crystal & space group & case & functional & remark & isotropic aggregate V_P [km s⁻¹] & transverse elastic wave velocity in the polycrystal [km s⁻¹] & Debye temperature from elastic constants [K] \\
\hline
Ag3CoCu4 & P2/m & - & GGA-PBEsol & - & 4.694 & 2.296 & 324.1 \\
AsBi3Rh4Ti4 & P-43m & - & PET-OMAD-S (machine-learned potential) & - & 4.601 & 2.269 & 284.7 \\
Pb3Po4Sr & Pm-3m & - & PET-MAD-S 1.6 (machine-learned potential) & - & 2.440 & 1.090 & 109.1 \\
Ni5Cu3 & Cmmm & - & GGA-PBEsol & - & 5.799 & 2.964 & 448.9 \\
IrPd3 & Pm-3m & on the lattice of IrRh3 & GGA-PBEsol & - & 5.537 & 2.746 & 383.3 \\
monoclinic wolframite-type CuO4W & - & - & GGA-PBEsol & not the ground state & 4.637 & 2.270 & 344.5 \\
Co3FeMnNi3 & C2/m & lattice fixed to that of MnFePd3Ni3 & GGA-PBEsol & - & 4.675 & 2.724 & 387.2 \\
Ni4Rh & I4/mmm & - & GGA-PBEsol & - & 6.127 & 3.300 & 491.1 \\
LuRuZn4 & F-43m & - & rVV10 & - & 4.563 & 2.561 & 339.7 \\
Fe15Pd & Pm-3m & - & MACE-MPA-0 (machine-learned potential) & - & 6.099 & 3.262 & 471.9 \\
Fe3GaTl2 & P4/mmm & - & LDA & - & 3.607 & 1.697 & 232.1 \\
Hf2Mn2N & Cmmm & on the lattice of Hf2Ti2N & GGA-PBEsol & - & 3.709 & 2.474 & 318.3 \\